Calculated properties

We ran M06-SX on a neutral Sn vacancy in LiScPdSn (space group F-43m) (32-atom cell) and found that its computed gap between filled and empty levels is 0.056 eV.

When an ultrathin sheet of trigonal Sn$_{2}$NbS$_{6}$ (space group No. 162) (2 layers) is calculated with r²SCAN+D3(BJ), the cleavage energy is 0.25 J/m².

We ran HSE on a neutral Ga vacancy (V$_{Ga}$) (next to 4 As) in rhombohedral Ga$_{4}$In$_{3}$P$_{4}$As$_{3}$ (space group No. 160) (42-atom cell, from the pure elements) (remark: doubtful: it includes the strain energy of another functional's geometry) and found that its formation energy is 2.91 eV.

We ran r²SCAN+rVV10 on monoclinic In$_{2}$ScTe$_{4}$ (space group No. 12) and found that its density of states within about 0.4 eV of the Fermi level is 0.437 states/eV per atom.